DFT results

r²SCAN+U predicts that monoclinic V3AlRbO8 (Cm, monoclinic) has a V/N of 11 Å³/atom.
HSE06+D3 gives orthorhombic calcium zirconium sulfide (Pnma, orthorhombic) a V/N of 21 Å³/atom.
DFT-r2SCAN gives rhombohedral SnGeTe2 (R-3m, rhombohedral) a V/N of 32 Å³/atom.
r²SCAN+rVV10 gives trigonal Au3BS3 (P-3m1, trigonal) a V/N of 26 Å³/atom.